{"formula": "a 5-atom Mo cluster on bare β-Si3N4(0001)", "case": "lowest heaped or upright form", "xc": "r2SCAN+rVV10", "remark": "an atom lies within the surface; the surface is metastable, as it has a lower form", "minimum Mo-Mo interatomic distance in the cluster [Å]": 2.36, "shortest distance to a surface N atom [Å]": 2.16, "overall charge state of the cluster from Bader charge analysis [e]": 2.51, "μ_spin(cluster), Hirshfeld [Bohr magnetons]": 0.0, "adhesion energy from a single-point free-cluster reference at the supported geometry (positive if bound) [eV]": 14.79}
{"formula": "Mo2 cluster on Al(111)", "case": "lowest-energy flat-lying configuration", "xc": "r2SCAN+rVV10", "minimum Mo-Mo interatomic distance in the cluster [Å]": 2.17, "shortest distance to a surface Al atom [Å]": 2.50, "μ_spin(cluster), Hirshfeld [Bohr magnetons]": 0.2, "adhesion energy from a single-point free-cluster reference at the supported geometry (positive if bound) [eV]": 4.53}
{"formula": "Mo_6/W2N(001), tetragonal β-Mo2N prototype, unterminated", "case": "lowest-energy flat-lying configuration", "xc": "PBEsol", "remark": "the surface is metastable, as it has a lower form", "minimum Mo-Mo interatomic distance in the cluster [Å]": 2.48, "shortest distance to a surface N atom [Å]": 2.00, "overall charge state of the cluster from Bader charge analysis [e]": 0.32, "μ_spin(cluster), Hirshfeld [Bohr magnetons]": 0.0, "adhesion energy from a single-point free-cluster reference at the supported geometry (positive if bound) [eV]": 24.02}
{"formula": "4-atom Mo cluster on the bare TiN(100) surface", "case": "lowest-energy flat-lying configuration", "xc": "r2SCAN+rVV10", "minimum Mo-Mo interatomic distance in the cluster [Å]": 2.41, "shortest distance to a surface N atom [Å]": 1.99, "overall charge state of the cluster from Bader charge analysis [e]": 0.23, "μ_spin(cluster), Hirshfeld [Bohr magnetons]": 2.8, "adhesion energy from a single-point free-cluster reference at the supported geometry (positive if bound) [eV]": 8.88}
{"formula": "a 5-atom Mo cluster on Ta(110)", "case": "lowest heaped or upright form", "xc": "r2SCAN+rVV10", "minimum Mo-Mo interatomic distance in the cluster [Å]": 2.33, "shortest distance to a surface Ta atom [Å]": 2.48, "overall charge state of the cluster from Bader charge analysis [e]": -1.33, "μ_spin(cluster), Hirshfeld [Bohr magnetons]": 0.0, "adhesion energy from a single-point free-cluster reference at the supported geometry (positive if bound) [eV]": 17.88}
{"formula": "adsorbed Mo cluster of size n = 6 on an isolated MoS2 monolayer with a 1/16 fraction of S vacancies in its top S plane", "case": "lowest-energy flat-lying configuration", "xc": "r2SCAN+rVV10", "remark": "the flat form isn't level", "minimum Mo-Mo interatomic distance in the cluster [Å]": 2.20, "shortest distance to a surface S atom [Å]": 2.43, "overall charge state of the cluster from Bader charge analysis [e]": 1.94, "μ_spin(cluster), Hirshfeld [Bohr magnetons]": 0.0, "adhesion energy from a single-point free-cluster reference at the supported geometry (positive if bound) [eV]": 8.54}
{"formula": "Mo_2 cluster on α-cristobalite SiO2(101) (2.4 OSiMe3/nm², 2.4 OH/nm²)", "case": "lowest-energy flat-lying configuration", "xc": "r2SCAN+rVV10", "remark": "an atom lies within the surface", "minimum Mo-Mo interatomic distance in the cluster [Å]": 2.02, "shortest distance to a surface O atom [Å]": 2.51, "overall charge state of the cluster from Bader charge analysis [e]": 0.22, "μ_spin(cluster), Hirshfeld [Bohr magnetons]": 0.1, "adhesion energy from a single-point free-cluster reference at the supported geometry (positive if bound) [eV]": 0.81}
{"formula": "2-atom Mo cluster on hydroxylated α-Al2O3(0001), with 15.3 bridging OH per nm²", "case": "most stable three-dimensional or standing geometry", "xc": "r2SCAN+rVV10", "minimum Mo-Mo interatomic distance in the cluster [Å]": 2.02, "shortest distance to a surface O atom [Å]": 2.36, "overall charge state of the cluster from Bader charge analysis [e]": 0.07, "μ_spin(cluster), Hirshfeld [Bohr magnetons]": 0.1, "adhesion energy from a single-point free-cluster reference at the supported geometry (positive if bound) [eV]": 1.39}
{"formula": "supported Mo_6 cluster on 1L PtSe2 (1T polytype)", "case": "lowest-energy flat-lying configuration", "xc": "r2SCAN+rVV10", "remark": "the flat form isn't level", "minimum Mo-Mo interatomic distance in the cluster [Å]": 2.14, "shortest distance to a surface Se atom [Å]": 2.43, "overall charge state of the cluster from Bader charge analysis [e]": 1.81, "μ_spin(cluster), Hirshfeld [Bohr magnetons]": 0.5, "adhesion energy from a single-point free-cluster reference at the supported geometry (positive if bound) [eV]": 6.03}
{"formula": "a 2-atom Mo cluster on monolayer 1T-SnS2", "case": "lowest heaped or upright form", "xc": "r2SCAN+rVV10", "minimum Mo-Mo interatomic distance in the cluster [Å]": 2.27, "shortest distance to a surface S atom [Å]": 2.35, "overall charge state of the cluster from Bader charge analysis [e]": 1.39, "μ_spin(cluster), Hirshfeld [Bohr magnetons]": 1.3, "adhesion energy from a single-point free-cluster reference at the supported geometry (positive if bound) [eV]": 3.69}
{"formula": "cluster of 3 Mo atoms on the 2×1-reconstructed Si(100) surface with one H adsorbed on each dimer atom", "case": "putative ground state, reactive adsorption included", "xc": "r2SCAN+rVV10", "remark": "it reacts with the surface, and a lower structure may well be missing", "minimum Mo-Mo interatomic distance in the cluster [Å]": 2.37, "shortest distance to a surface H atom [Å]": 1.72, "overall charge state of the cluster from Bader charge analysis [e]": 2.02, "μ_spin(cluster), Hirshfeld [Bohr magnetons]": 0.0, "adhesion energy from a single-point free-cluster reference at the supported geometry (positive if bound) [eV]": 7.87}
{"formula": "3-atom Mo cluster on the bare RuAl(110) surface", "case": "most stable three-dimensional or standing geometry", "xc": "PBEsol", "minimum Mo-Mo interatomic distance in the cluster [Å]": 2.20, "shortest distance to a surface Ru atom [Å]": 2.40, "overall charge state of the cluster from Bader charge analysis [e]": 0.23, "μ_spin(cluster), Hirshfeld [Bohr magnetons]": 0.0, "adhesion energy from a single-point free-cluster reference at the supported geometry (positive if bound) [eV]": 8.41}
{"formula": "a 3-atom Mo cluster on monolayer MoSe2", "case": "lowest heaped or upright form", "xc": "r2SCAN+rVV10", "minimum Mo-Mo interatomic distance in the cluster [Å]": 2.08, "shortest distance to a surface Se atom [Å]": 2.49, "overall charge state of the cluster from Bader charge analysis [e]": 0.73, "μ_spin(cluster), Hirshfeld [Bohr magnetons]": 1.1, "adhesion energy from a single-point free-cluster reference at the supported geometry (positive if bound) [eV]": 2.84}
{"formula": "2-atom Mo cluster on the bare TiC(100) surface", "case": "lowest-energy flat-lying configuration", "xc": "r2SCAN+rVV10", "minimum Mo-Mo interatomic distance in the cluster [Å]": 2.11, "shortest distance to a surface C atom [Å]": 1.99, "overall charge state of the cluster from Bader charge analysis [e]": 0.55, "μ_spin(cluster), Hirshfeld [Bohr magnetons]": 0.0, "adhesion energy from a single-point free-cluster reference at the supported geometry (positive if bound) [eV]": 4.87}
{"formula": "a 5-atom Mo cluster on Ir(111)", "case": "lowest heaped or upright form", "xc": "r2SCAN+rVV10", "minimum Mo-Mo interatomic distance in the cluster [Å]": 2.32, "shortest distance to a surface Ir atom [Å]": 2.48, "overall charge state of the cluster from Bader charge analysis [e]": 2.24, "μ_spin(cluster), Hirshfeld [Bohr magnetons]": 0.0, "adhesion energy from a single-point free-cluster reference at the supported geometry (positive if bound) [eV]": 15.35}
{"formula": "a 2-atom Mo cluster on monolayer WSe2", "case": "lowest flat-lying form", "xc": "r2SCAN+rVV10", "minimum Mo-Mo interatomic distance in the cluster [Å]": 2.02, "shortest distance to a surface Se atom [Å]": 2.77, "overall charge state of the cluster from Bader charge analysis [e]": 0.41, "μ_spin(cluster), Hirshfeld [Bohr magnetons]": 0.2, "adhesion energy from a single-point free-cluster reference at the supported geometry (positive if bound) [eV]": 1.09}